First-principles data

Calculations on a Sn atom (in C6H18N3Sn; bonded to 3 N, and to Ru of the surface) of reacted Sn(NMe2)4 (split into C6H18N3Sn (on Al and Ru) and C2H6N (on Al and Ru)) on clean RuAl(110) surface (surface coverage 1.00 nm⁻²) with r2SCAN ΔSCF on r2SCAN+rVV10 geometries (remark: not checked against measurements; other products may be lower) yield a core-level Sn 3d5/2 binding-energy shift (relative to Sn bonded to 4 N in gaseous Sn(NMe2)4, after adding the adsorbate-free surface's work function) of -1.42 eV, an initial-state part of the Sn 3d5/2 shift (relative to Sn bonded to 4 N in gaseous Sn(NMe2)4, after adding the adsorbate-free surface's work function) of 0.73 eV and a final-state (screening) part of the Sn 3d5/2 shift (relative to Sn bonded to 4 N in gaseous Sn(NMe2)4, after adding the adsorbate-free surface's work function) of -2.15 eV. With RPBE ΔSCF on r2SCAN+rVV10 geometries, we obtain for a Sn atom (bonded to 4 N, and to Ni of the surface) of intact adsorbed Sn(NMe2)4 on clean NiAl(110) surface (surface coverage 1.08 nm⁻²) (remark: not checked against measurements; partly dissociated, with a bond stretched by over 18%) a core-level Sn 3d5/2 binding-energy shift (relative to Sn bonded to 4 N in gaseous Sn(NMe2)4, after adding the adsorbate-free surface's work function) of -0.93 eV. Calculations on a Sn atom (in C4H12N2Sn; bonded to 2 N, and to O of the surface) of the adsorbed product of the step O-Sn(NMe2)3* + H → O-Sn(NMe2)2* + HNMe2 (earlier: Sn(NMe2)4 binds at O-H and loses NMe2 as HNMe2) on SiO2(101) (α-cristobalite, single SiOH: 4.9 nm⁻²) (surface coverage 0.61 nm⁻²) with HSE06 ΔSCF on r2SCAN+rVV10 geometries (remark: not checked against measurements; the product may have lower forms) yield a core-level Sn 3d5/2 binding-energy shift (relative to Sn bonded to 4 N in gaseous Sn(NMe2)4) of 0.45 eV. With PBEsol ΔSCF on r2SCAN+rVV10 geometries, we obtain for a Sn atom (bonded to 4 Cl, and to O of the surface) of intact adsorbed SnCl4 on amorphous Al2O3 with a surface OH density of 7.2 nm⁻² (surface coverage 0.90 nm⁻²) (remark: not checked against measurements; one small patch, and a learned potential made the glass; the surface is metastable, as it has a lower form) a XPS chemical shift of Sn 3d5/2 vs. Sn bonded to 4 Cl in SnCl4(g) of -2.45 eV. Calculations on a Sn atom (in C6H18N3Sn; bonded to 3 N, and to 3 O of the surface) of the adsorbed product of the step O-H* + Sn(NMe2)4 → O-Sn(NMe2)3* + HNMe2 on hydroxylated (001) face of monoclinic-phase HfO2 bearing 7.6 bridging OH groups per square nanometer (surface coverage 0.95 nm⁻²) with r2SCAN ΔSCF on r2SCAN+rVV10 geometries (remark: not checked against measurements; the product may have lower forms) yield a core-level Sn 3d5/2 binding-energy shift (relative to Sn bonded to 4 N in gaseous Sn(NMe2)4) of -0.39 eV, an initial-state part of the Sn 3d5/2 shift (relative to Sn bonded to 4 N in gaseous Sn(NMe2)4) of 0.54 eV and a final-state (screening) part of the Sn 3d5/2 shift (relative to Sn bonded to 4 N in gaseous Sn(NMe2)4) of -0.93 eV. With RPBE ΔSCF on r2SCAN+rVV10 geometries, we obtain for a Sn atom (bonded to 3 Ru of the surface) of reacted SnCl4 (split into Sn (on Ru) and 4 × Cl (on Ru)) on clean Ru(0001) surface (surface coverage 0.99 nm⁻²) (remark: not checked against measurements; other products may be lower) a work-function-corrected Sn 3d5/2 binding energy shift vs. Sn with 4 bonded Cl neighbours in SnCl4 vapour (Φ of the adsorbate-free surface added) of -5.28 eV. With RPBE ΔSCF on r2SCAN+rVV10 geometries, we obtain for a Sn atom (bonded to 4 N, and to 2 Rh of the surface) of intact adsorbed Sn(NMe2)4 on clean Rh(111) surface (surface coverage 1.01 nm⁻²) (remark: not checked against measurements; partly dissociated, with a bond stretched by over 18%; at best metastable, as a reacted form is lower) a core-level Sn 3d5/2 binding-energy shift (relative to Sn bonded to 4 N in gaseous Sn(NMe2)4, after adding the adsorbate-free surface's work function) of -1.31 eV. Calculations on a Sn atom (bonded to 4 N, and to 2 O of the surface) of intact adsorbed Sn(NMe2)4 on Mo(110), with half a layer of O in threefold hollows (2×1) (coverage 0.89 per nm²) with PBEsol ΔSCF on r2SCAN+rVV10 geometries (remark: not checked against measurements) yield a core-level Sn 3d5/2 binding-energy shift (relative to Sn bonded to 4 N in gaseous Sn(NMe2)4, after adding the adsorbate-free surface's work function) of -0.23 eV. Calculations on a Sn atom (in C8H25N4Sn; bonded to 4 N, and to O of the surface) of reacted Sn(NMe2)4 (turned into C8H25N4Sn (with H from the slab, on Ga and O)) on amorphous InGaZnO4 with a surface OH density of 6.9 nm⁻² (surface coverage 0.86 nm⁻²) with HSE06 ΔSCF on r2SCAN+rVV10 geometries (remark: not checked against measurements; one small patch, and a learned potential made the glass; the surface is metastable, as it has a lower form; other products may be lower) yield a core-level Sn 3d5/2 binding-energy shift (relative to Sn bonded to 4 N in gaseous Sn(NMe2)4) of 0.54 eV. With PBEsol ΔSCF on r2SCAN+rVV10 geometries, we obtain for a Sn atom (bonded to 4 Cl) of gaseous tin tetrachloride (SnCl4) (isolated molecule) a core-level Sn 3d5/2 binding-energy shift (relative to Sn bonded to 4 C in gaseous SnMe4) of 3.54 eV. Calculations on a Sn atom (in Br2Sn; bonded to 2 Br, and to 3 Cu of the surface) of reacted SnBr4 (split into Br2Sn (on Cu) and 2 × Br (on Cu)) on clean Cu(111) surface (surface coverage 1.14 nm⁻²) with RPBE ΔSCF on r2SCAN+rVV10 geometries (remark: not checked against measurements; other products may be lower) yield a work-function-corrected Sn 3d5/2 binding energy shift vs. Sn with 4 bonded Br neighbours in SnBr4 vapour (Φ of the adsorbate-free surface added) of -3.87 eV. Calculations on a Sn atom (bonded to 3 N and C) of gaseous tris(dimethylamido)(methyl)tin (SnMe(NMe2)3) (free molecule) with HSE06 ΔSCF on r2SCAN+rVV10 geometries yield a core-level Sn 3d5/2 binding-energy shift (relative to Sn bonded to 4 C in gaseous SnMe4) of 0.27 eV. Calculations on a Sn atom (bonded to 4 F) of gaseous tin tetrafluoride (SnF4) (free molecule) with PBEsol ΔSCF on r2SCAN+rVV10 geometries yield a core-level Sn 3d5/2 binding-energy shift (relative to Sn bonded to 4 C in gaseous SnMe4) of 4.70 eV. Calculations on a Sn atom (bonded to 4 N, and to Co and Si of the surface) of intact adsorbed Sn(NMe2)4 on uncovered (111) face of CoSi2 with a terminal silicon–cobalt–silicon trilayer (surface coverage 0.91 nm⁻²) with RPBE ΔSCF on r2SCAN+rVV10 geometries (remark: not checked against measurements; partly dissociated, with a bond stretched by over 18%; at best metastable, as a reacted form is lower) yield a core-level Sn 3d5/2 binding-energy shift (relative to Sn bonded to 4 N in gaseous Sn(NMe2)4, after adding the adsorbate-free surface's work function) of -0.23 eV. Calculations on a Sn atom (in C6H19N3Sn; bonded to 3 N, and to Si of the surface) of reacted Sn(NMe2)4 (split into C6H19N3Sn (with H from the slab, on Si) and C2H6N (on Si)) on Si(100)-2×1 surface saturated with H–Si–Si–OH dimers, all oriented the same way within a row (surface coverage 0.85 nm⁻²) with r2SCAN ΔSCF on r2SCAN+rVV10 geometries (remark: not checked against measurements; other products may be lower) yield a core-level Sn 3d5/2 binding-energy shift (relative to Sn bonded to 4 N in gaseous Sn(NMe2)4) of -0.38 eV, an initial-state part of the Sn 3d5/2 shift (relative to Sn bonded to 4 N in gaseous Sn(NMe2)4) of 1.29 eV and a final-state (screening) part of the Sn 3d5/2 shift (relative to Sn bonded to 4 N in gaseous Sn(NMe2)4) of -1.67 eV. With PBEsol ΔSCF on r2SCAN+rVV10 geometries, we obtain for a surface Sn atom (bonded to 4 O and 2 F; 2.1 Å below the surface's top heavy atom; one of 6 alike) of fluorinated rutile SnO2(110) surface (4.7 terminal F/nm², 4.7 bridging F/nm²) (remark: its lab check passed, but had no case like this) a Sn 3d5/2 core-level shift with respect to the substrate line of 0.61 eV.